At the DFT (r2SCAN) level, YbRbBr3 (Pnma) shows a net spin moment of 0.00 μB/atom.

According to DFT (PBE), Al2EuLaO6 (R32) has an E_f of -3.11 eV per atom.